Si(OSiH3)2F–OSiH3 + H3O⁺(aq) (Si–O acid hydrolysis, SiO2 cluster model) (3 extra explicit H2O, [etchant] = 1 M, associative pathway) was studied in DLPNO-CCSD(T)/CBS//B3LYP-D4 plus ωB97M-V/SMD solvation (remark: this method missed its lab check; probably too high, as the hydronium must stay beside the bond), where its Gibbs energy of the first intermediate relative to the separated reactants (adduct, 25 °C) equals 84.6 kJ/mol, its Gibbs energy of the second transition state relative to the separated reactants (2 H transfers, 25 °C) equals 104.0 kJ/mol, its Gibbs energy of the second intermediate relative to the separated reactants (adduct, 25 °C) equals 92.4 kJ/mol and its Gibbs energy of the third intermediate relative to the separated reactants (adduct, 25 °C) equals 94.3 kJ/mol.
the aqueous cleavage of the Ge-O bond of Ge(GeH3)3-OH (a cluster model of germanium) by HF2⁻ (3 extra explicit H2O, [etchant] = 1 M, associative pathway) was studied in PBE0-D3(BJ)/SMD//B3LYP-D4 (remark: this method missed its lab check), where its Gibbs energy of the first intermediate relative to the separated reactants (adduct, 25 °C) equals 46.8 kJ/mol and its Gibbs energy of the second intermediate relative to the separated reactants (adduct, 25 °C) equals 33.7 kJ/mol.
the aqueous cleavage of the Si-O bond of Si(OH)3-OSn(OH)3 (a cluster model of a silicate of Sn) by water (3 further explicit waters, in pure water, associative path) was studied in LC-ωPBE-D3(BJ)/SMD//B3LYP-D4 (remark: this method missed its lab check; includes the metal's uptake of water; the metal may hold too few waters; forms with a further bridge, which can be much lower, were left out), where its Gibbs energy of the first intermediate relative to the separated reactants (adduct, 25 °C) equals 24.0 kJ/mol, its Gibbs energy of the second transition state relative to the separated reactants (H transfer, 25 °C) equals 18.3 kJ/mol, its Gibbs energy of the second intermediate relative to the separated reactants (adduct, 25 °C) equals 4.3 kJ/mol and its Gibbs energy of the third transition state relative to the separated reactants (Si-O breaks, 25 °C) equals 16.2 kJ/mol.
the reaction of HF2⁻ with SiF3-CH2F in water that breaks the Si-C bond (cluster model of an as-made or post-plasma low-k film) (3 extra explicit H2O, [etchant] = 1 M, associative pathway) was studied in DLPNO-CCSD(T)/CBS//B3LYP-D4 plus ωB97M-V/SMD solvation (remark: this method missed its lab check), where its Gibbs energy of the first intermediate relative to the separated reactants (adduct, 25 °C) equals -25.4 kJ/mol, its Gibbs energy of the second transition state relative to the separated reactants (Si-F forms and H transfer, 25 °C) equals 3.1 kJ/mol, its Gibbs energy of the second intermediate relative to the separated reactants (adduct, 25 °C) equals -6.6 kJ/mol, its Gibbs energy of the third transition state relative to the separated reactants (Si-C breaks and 2 H transfers, 25 °C) equals 79.8 kJ/mol and its Gibbs energy of the product complex relative to the separated reactants (25 °C) equals -162.7 kJ/mol.
Si–As bond rupture of SiF3–AsH2, a Si:As cluster model, by water-solvated HF2⁻ (3 extra explicit H2O, [etchant] = 1 M, associative pathway) was studied in r2SCAN-D4/SMD//B3LYP-D4 (remark: this method missed its lab check), where its Gibbs energy of the first intermediate relative to the separated reactants (adduct, 25 °C) equals -13.7 kJ/mol, its Gibbs energy of the second transition state relative to the separated reactants (Si-F forms and H transfer, 25 °C) equals 5.4 kJ/mol, its Gibbs energy of the second intermediate relative to the separated reactants (adduct, 25 °C) equals -14.0 kJ/mol, its Gibbs energy of the third transition state relative to the separated reactants (Si-As breaks and 2 H transfers, 25 °C) equals -12.1 kJ/mol and its Gibbs energy of the product complex relative to the separated reactants (25 °C) equals -120.6 kJ/mol.
the aqueous cleavage of the Zn-O bond of Zn(OH)(H2O)2-OZn(OH)(H2O)2 (a cluster model of an oxide of In, Ga, Zn or Sn, such as IGZO or ITO) by HF2⁻ (3 further explicit waters, etchant at 1 mol/L, a path on which the metal first binds the new group) was studied in ωB97M-V/SMD//B3LYP-D4 (remark: this method missed its lab check; includes the metal's uptake of water; the metal may hold too few waters; forms with a further bridge, which can be much lower, were left out), where its Gibbs energy of the first intermediate relative to the separated reactants (with the bond whole and a new group other than water on the metal, 25 °C) equals -35.3 kJ/mol, its Gibbs energy of the second transition state relative to the separated reactants (Zn-F forms, 25 °C) equals -14.8 kJ/mol, its Gibbs energy of the second intermediate relative to the separated reactants (with the bond whole and a new group other than water on the metal, 25 °C) equals -36.1 kJ/mol and its Gibbs energy of the third transition state relative to the separated reactants (Zn-O forms and Zn-O breaks, 25 °C) equals 4.2 kJ/mol.
the cleavage of the Si–N bond of the silicon nitride cluster model Si(NHSiH3)2(OH)-NHSiH3 by H3PO4 in aqueous solution (3 extra explicit H2O, [etchant] = 1 M, associative pathway) was studied in r2SCAN-D4/SMD//B3LYP-D4 (remark: this method missed its lab check), where its Gibbs energy of the first intermediate relative to the separated reactants (adduct, 25 °C) equals 3.6 kJ/mol, its Gibbs energy of the second intermediate relative to the separated reactants (adduct, 25 °C) equals 1.9 kJ/mol and its Gibbs energy of the second transition state relative to the separated reactants (Si-N breaks, 25 °C) equals 5.4 kJ/mol.
Within DLPNO-CCSD(T)/CBS//B3LYP-D4 plus ωB97M-V/SMD solvation, the aqueous cleavage of the Si-Si bond of SiHF2-SiH3 (a cluster model of silicon) by NH2O⁻ (3 further explicit waters, etchant at 1 mol/L, associative path) (remark: this method missed its lab check) is found to have a Gibbs energy of the first intermediate relative to the separated reactants (adduct, 25 °C) of -60.3 kJ/mol, a Gibbs energy of the second intermediate relative to the separated reactants (adduct, 25 °C) of -3.8 kJ/mol, a Gibbs energy of the third intermediate relative to the separated reactants (adduct, 25 °C) of -20.9 kJ/mol, a Gibbs energy of the fourth transition state relative to the separated reactants (Si-Si breaks, 25 °C) of -7.8 kJ/mol, a Gibbs energy of the fourth intermediate relative to the separated reactants (with the bond broken and a new group on the center, 25 °C) of -50.5 kJ/mol and a Gibbs energy of the fifth transition state relative to the separated reactants (H transfer, 25 °C) of -44.9 kJ/mol.
Within LC-ωPBE-D3(BJ)/SMD//B3LYP-D4, aqueous-phase scission of the gallium–phosphorus bond in GaCl2(H2O)-PH2 (a molecular model for GaP) by HBr (3 more waters included explicitly, 1 mol dm⁻³ etchant with its components already associated, metal first takes up the new ligand) (remark: this method missed its lab check; includes the metal's uptake of water; the metal may hold too few waters) is found to have a Gibbs energy of the first intermediate relative to the separated reactants (with the bond whole and no new group other than water on the metal, 25 °C) of -9.4 kJ/mol.
Within ωB97M-V/C-PCM//B3LYP-D4, cleavage by HF with H3O⁺ of the Si-O bond in the phosphosilicate-glass model cluster SiF3-OPO(OH)2, in aqueous solution (3 additional explicit water molecules, 1 M preassociated etchant, associative pathway) (remark: this method missed its lab check) is found to have a Gibbs energy of the first intermediate relative to the separated reactants (adduct, 25 °C) of -17.2 kJ/mol.
Within PBE0-D3(BJ)/SMD//B3LYP-D4, the aqueous cleavage of the Si-O bond of Si(OPO(OH)2)(OSiH3)2-OSiH3 (a cluster model of SiO2) by HF2⁻ (3 further explicit waters, etchant at 1 mol/L, associative path) (remark: this method missed its lab check) is found to have a Gibbs energy of the first intermediate relative to the separated reactants (adduct, 25 °C) of -2.4 kJ/mol.